Calculated properties

formula; symmetry; method; density of states effective mass for electrons [m_0]; CB effective density of states at 300 K [cm^-3]; E_CB2 − E_CB1 [eV]; effective hole mass [m_0]; m_dh* [m_0]; effective valence band density of states (300 K) [cm^-3]
monoclinic RuBiTe; No. 14; r²SCAN; 1.9; 6.6e+19; 0.00; 0.56; 0.86; 2e+19
trigonal Ca2BaSe3; No. 164; r2SCAN+rVV10; 1.0; 2.7e+19; 1.59; 0.72; 0.70; 1.5e+19
triclinic Ca2B2O5; No. 2; r²SCAN; 0.55; 1e+19; 0.75; 4.3; 11; 8.7e+20
tetragonal LaNaTe2O8; No. 82; r²SCAN; 0.53; 9.6e+18; 1.59; 13; 26; 3.4e+21